Computed values

DFT (PBEsol) predicts that BaSrHf₂O₆ (space group I-42m, No. 121) has an electron effective mass m* of 0.63 m_e.
r2SCAN meta-GGA gives Na₂ZnSiSe₄ (space group I-4, No. 82) (P = 2 GPa) an electron effective mass m* of 0.24 m_e.